Simulation summary

## alpha-quartz SiO2, cadmium-on-silicon substitution (CdSi), total spin moment of 0 μB in the 0 charge state and 1 μB in the -1 charge state
DD-r²SCAN results
remark: it has rearranged away from the named sites
transition level above valence band (0/-1): 4.12 eV
transition level below conduction band (0/-1): 6.46 eV

## InGaZnO4 [P2/m], complex of an aluminum-on-gallium substitution and a zinc antisite on the gallium site (AlGa–ZnGa), Ga and Zn ordered in rows, charge 0, spin 1/2, about Cs symmetry, nucleus: O with 1 Al at 1.88 Å and 3 In at 2.23 to 2.27 Å, 2.6 Å from the atom with the most spin
r²SCAN on HSE06 geometries results
remark: in a test radical the isotropic part was over 25% off the all-electron value
isotropic ¹⁷O hyperfine coupling a: -6.29 MHz
axial ¹⁷O hyperfine coupling b (A∥ = a + 2b): -9.05 MHz

## bare monoclinic HfO2(001), O atom (in OH; bonded to H, and to 2 Hf of the surface) of reacted acetic acid (split into C2H3O (on Hf and O) and OH (on Hf)), coverage 0.95 per nm²
PBEsol ΔSCF on r²SCAN+rVV10 geometries results
remark: not checked against measurements; the surface is metastable, as it has a lower form; other products may be lower
core-level O 1s binding-energy shift (relative to O bonded to H and C in gaseous AcOH): -2.95 eV

## atomic Cl adsorbed on β-Si3N4(0001) with 6.0 Si-H and 6.0 NH per nm², adsorbate loading of 0.67 per nm²
r²SCAN+rVV10 results
remark: the gap nearly closes, so it's sensitive to the cell and method
shortest hydrogen bond (N-H···Cl, from the surface's H to the acceptor): 2.28 Å

## the reaction RuCp2* → Ru(cyclo[CCHCHCHCH])(Cp)* + H* on Ru(0001) precovered with 1.9 (Cp) per nm², 1.59 nm² cell
RPBE//rev-vdW-DF2 results
remark: any barrier to entering the layer is left out
energy of the transition state relative to the gas-phase reactant: 1.25 eV

## F adsorbed on clean Si(100)-p(2×2) with tilted dimers, 3.4 atoms/nm², removal of one surface atom as SiF4(g), A = 1.18 nm² per surface cell
HSE06//r²SCAN+rVV10 results
remark: not checked against measurements; an upper bound
removal energy (at the easiest site found, with any ligands taken from the surface): 4.26 eV

## bare Mo(110), Se atom (bonded to 4 Mo of the surface) of reacted H2Se (split into Se (on Mo) and 2 × H (on Mo)), coverage 0.89 per nm²
RPBE ΔSCF on r²SCAN+rVV10 geometries results
remark: its lab check passed, but had no case like this; its calibration, in a metal, may not carry over; other products may be lower
core-level Se 3d5/2 binding energy (from the Fermi level, calibrated to one measured line): 54.06 eV

## hydroxylated α-Al2O3(0001), with 15.3 bridging OH per nm², reaction O-H* + AlBr3 → O-AlBr2* + HBr (first ligand exchange), 1.37 nm² cell
rev-vdW-DF2//r²SCAN+rVV10 results
remark: not checked against measurements
adsorption energy before reaction (negative if bound): -2.69 eV
reaction energy (from the separated reactants to the separated products): -1.44 eV
reaction energy (from the separated reactants to the separated products, at the best site found): -1.50 eV
reaction energy (from the separated reactants to the adsorbed products, before desorption): -1.99 eV
desorption energy of the gaseous product: 0.56 eV

## CCHCHCO* + O* → CCCHCO* + OH* step on the (110) surface of W
harmonic transition-state theory on r²SCAN+rVV10//rev-vdW-DF2 results
remark: the same calculation in rev-vdW-DF2 missed its lab check on barriers; the barrier may be too low, as DFT didn't follow the whole path
log10 of the forward rate constant in s⁻¹ (200 °C, per site at unit coverages): -10.3
log10 of the forward rate constant in s⁻¹ (300 °C, per site at unit coverages): -6.2
log10 of the forward rate constant in s⁻¹ (400 °C, per site at unit coverages): -3.2
log10 of the backward rate constant in s⁻¹ (300 °C, per site at unit coverages): 5.1